First-principles data

reaction NH* → H* + N* on Sc/Si-terminated ScSi(010) (axes c < a < b)
functional: rev-vdW-DF2
nitrogen-hydrogen distance in the activated complex (bond being broken): 1.50 angstrom
magnitude of the imaginary vibrational wavenumber at the saddle point, slab kept rigid: 1425 cm⁻¹
net Bader charge of the adsorbate at the transition state: -1.97 e
ZPVE correction to the forward barrier height: -0.19 eV

bare anatase TiO₂(001), etch step Br2(g) → Br and Br, at the surface (Br2 breaking its Br-Br bond), surface area of 1.28 nm² per cell
functional: r2SCAN+rVV10
remark: not checked against measurements
adsorption energy before reaction (negative if bound): -1.03 eV

removal of one hydrogen atom from an isolated SiH₂(NH₂) molecule to leave SiH(NH₂)
functional: B2GP-PLYP-D3(BJ)//ωB97X-D3(BJ)
remark: not checked against measurements
D_0: 2.17 eV

the gas-phase dissociative ionization e⁻ + HfCp2(OH)2 → HfCp(OH)2⁺ + Cp + 2 e⁻
functional: PBE0-D3(BJ)//ωB97X-D3(BJ)
remark: not checked against measurements
thermochemical threshold at 0 K: 9.44 eV